crystal  symmetry  case  functional  result
Pt₈Ge₃Si  P6̄m2  -  MACE-MPA-0 (machine-learned potential)  cell volume per atom 15.9 Å3/atom
Cd₃Pr  R3̄m  -  PET-OMat-S (machine-learned potential)  cell volume per atom 24.9 Å3/atom
cubic KBH₄  F4̄3m  -1% strain applied along the [110] axis  PBE  static dielectric constant κ 5.2
In₃Al₂P₅  R3m  -  GFN1-xTB (tight binding)  bulk elastic modulus 68 GPa